Calculated properties

Formula & Space group & System & Theory & Remark & Result \\
\hline
W on Ga's site with added H near the interface of amorphous Al2O3 on β-Ga2O3(-201) & - & β-Ga₂O₃, 7.0 Å from interface 1 & r²SCAN & one site in one model; one charge is only metastable; the passivant doesn't stay bonded at the defect; its depth differs with its charge; not checked against measurements & (+1/0) CTL referenced to the VBM of β-Ga₂O₃ 3.14 eV \\
gaseous BMe2(hfac) & - & name: (hexafluoroacetylacetonato)dimethylborane & PBE0-D3(BJ)//ωB97X-D3(BJ) & not checked against measurements & VIE 9.59 eV; adiabatic ionization energy 8.84 eV; vertical first electron affinity 1.80 eV; AEA 2.31 eV; vertical detachment energy of the anion 2.77 eV \\
In2O3 (Ia-3) with Ti on 1.56% of the In sites (4.8×10²⁰ cm⁻³) & - & periodic array of neutral dopants, site beside 6 O, at the undoped r2SCAN lattice, site symmetry 2, no spin-orbit coupling & LAK on r2SCAN geometries & not checked against measurements; another form is close in energy, and other methods may prefer it & Fermi energy measured from the bottom of the conduction band 0.791 eV \\
ZrSiO4 & I41/amd & F on O's site, charge 0, spin 1/2, about Cs symmetry, nucleus: Zr with 7 O at 2.06 to 2.28 Å and 1 F at 2.28 Å, 3.91 Å from the atom with the most spin & DD-PBE0 on HSE06 geometries & hardly checked against measurements for such a metal; this charge is never the stable one; much of the isotropic part may be the PAW potential's error; the isotropic part is numerically unsure by about 3 MHz; the orbital term is left out, and may be large; the isotropic part lacks core polarization & a_iso(⁹¹Zr) 7.50 MHz \\
W substituting for Cu at the coincidence interface of Al-terminated θ-CuAl2(001) with N-terminated WC-type TaN(0001) & - & one solute atom per 1.08 nm², matched at 3:15 surface cells, rotated by 15°, TaN strained by 0.1% and -3.7% & r²SCAN & this method missed its lab check; an idealized interface, with no sites tried inside the TaN; the fracture surfaces are metastable; a lower, rearranged form isn't counted; may depend strongly on the coverage; the conductor would break within itself first & free-surface minus interface segregation energy per solute atom (Rice-Wang, negative = embrittling), with the solute on the CuAl₂ fracture surface -0.41 eV; change in work of separation per unit area, solute on the CuAl₂ fracture surface -0.06 J/m² \\
H-substituted Ru(101̄1) (one host atom replaced in the top layer) & - & H in a side position in the vacancy, including vacancy formation & rev-vdW-DF2 & - & Δz of H from the topmost clean-surface atoms (positive outward) 1.03 Å; shift of H from its lattice site 2.24 Å; H–Ru nearest-neighbour distance 1.78 Å; QTAIM charge of H -0.24 e; largest atomic displacement in the host lattice 0.06 Å \\
baddeleyite-type HfO₂ & - & C_O–Liᵢ pair, charge +1, on the O site with 4 Hf at 2.14 to 2.25 Å, atom: Li with 5 O at 1.86 to 2.40 Å, 1 C at 2.26 Å and 5 Hf at 2.59 to 2.81 Å, part of the defect & PBEsol ΔSCF on r2SCAN geometries & such values missed their lab check, which had only other elements & Li 1s XPS chemical shift vs. Li on the Hf site (q = -3) 0.86 eV \\
the reaction Al(CH3CH(CH2)CH3)(acac)* → Al(CH3CH(CH2)CH3)* + acac* on Al/Cu-terminated θ-CuAl2(101) & - & acac: acetylacetonate & harmonic transition-state theory on RPBE//rev-vdW-DF2 & - & log10 kf(200 °C) in s⁻¹ 3.9; log10 kf(300 °C) in s⁻¹ 5.8; log10 kf(400 °C) in s⁻¹ 7.1; log10 of the reverse rate constant in s⁻¹ at 300 °C, per site at unit coverages 5.1 \\
Co atom inserted into amorphous Nb₂O₅ & - & defect charge 0, energetically preferred site of each cell, arithmetic mean over cells & PBEsol on r2SCAN geometries & not checked against measurements; a learned potential made the glass; charge or spin leaves the guest in some cells & insertion energy relative to bulk Co 1.26 eV; solution energy relative to a free Co atom -4.56 eV \\
polar Pca2₁ phase of Hf₀.₂₅Zr₀.₇₅O₂ with 6.25 cat.% Sr and compensating vacancies on 3.12% of O sites & - & 0 GPa, Zr₂₃Hf₇Sr₂O₆₂ quasirandom supercell, single configuration & r2SCAN+rVV10 & - & cell volume normalised by the number of cation sites 34.22 Å^3; avg. polar displacement of anions vs. ideal fluorite lattice sites 0.278 Å \\
amorphous multicomponent oxide with In, Ga and Zn cations in a mole ratio of 2:3:1 & - & Ga atom (bonded to 4 O at 1.84 to 1.88 Å), non-defective cell, melt-quench realization 4 & r2SCAN with semicore states & such values missed their lab check; a learned potential made the glass & ⁷¹Ga NMR quadrupolar coupling parameter C_Q 12.5 MHz \\
amorphous In-Ga oxide (In:Ga = 3:1) & - & H atom (neighbours In at 1.87 Å (which has 4 O), In at 2.03 Å (5 O); nearest O at 2.46 and 2.52 Å) at interstitial H (charge -1; as H on metal; nearest metals In at 1.9 Å, In at 2.0 Å, Ga at 2.7 Å, In at 3.2 Å and In at 3.2 Å) & HSE06 on r2SCAN geometries & such values missed their lab check, which had only other elements; a learned potential made the glass; usually not the lowest form at this charge; includes a lasting rearrangement of the glass & NQCC C_Q for ²H 0.041 MHz; quadrupolar asymmetry parameter ηQ 0.51 \\